r2SCAN+U predicts that C-type chromium metaphosphate (space group Cc) has a 46 component of the elastic stiffness tensor in Voigt notation of 4.4 GPa.
r2SCAN+U predicts that NiCr2Ti3(PO4)6 (space group P1) has a 45 component of the elastic stiffness tensor in Voigt notation of 1.4 GPa, a 46 component of the elastic stiffness tensor in Voigt notation of 3.1 GPa and a 56 component of the elastic stiffness tensor in Voigt notation of 1.8 GPa.